Computed values

Task: estimate the r²SCAN result for a (5 1 -1)-oriented surface of InPt (No. 12).
Answer: surface energy γ 1.11 J m⁻²

Q: What does PBEsol give for Pr3Co3Ga (Cmcm)?
A: The volume per atom is 19.7 Å3/atom.

Task: estimate the r²SCAN result for ScTe (No. 225).
Answer: density 5.61 g/cm3, energy above the convex hull of competing phases 77 meV per atom and DOS(E_F) 0.74 per eV per atom
As measured, ScTe (hexagonal, P63/mmc) has a density of 5.65 g/cm³ (298 K).

Task: estimate the r²SCAN result for CoFeMn₆ (No. 123).
Answer: density 7.24 g/cm3, energy above the convex hull of competing phases 59 meV per atom, E_coh per atom 3.62 eV per atom and DOS(E_F) 0.35 per eV per atom

Task: estimate the G0W0@r²SCAN result for Hf₃O₁₂Sc₄ (No. 2).
Answer: smallest direct quasiparticle gap from G0W0 on top of r2SCAN 6.75 eV and energy difference between the lowest direct and fundamental quasiparticle gaps (G₀W₀, r²SCAN starting point) 0.04 eV

Q: What does PBEsol+DMFT at 600 K with a fixed double counting, paramagnetic give for Co₂Cu₃Ni₆ (No. 166)?
A: The gap in the paramagnetic DMFT spectral function is 0.0 eV, the DMFT mass enhancement is 2.14, the DMFT electronic specific heat coefficient per formula unit is 107.2 mJ/(mol K²), the maximum DMFT instantaneous local moment √⟨m_z²⟩ is 1.69 μB and the largest persistent on-site moment along one axis in the paramagnetic DMFT solution is 1.01 μB.

Task: estimate the r²SCAN result for CaMnSb₂ (No. 129).
Answer: density 5.38 g/cm3, energy above the convex hull of competing phases -20 meV per atom, E_coh per atom 3.29 eV per atom and DOS(E_F) 0.16 per eV per atom
When CaMnSb2 (SrZnSb2 type, Pnma) is measured, the density is 5.43 g/cm³ (single crystal, X-ray density, X-ray diffraction).

Task: estimate the r²SCAN result for ordered CdSnAs₀.₅P₁.₅ (No. 5).
Answer: formation energy per atom -0.18 eV per atom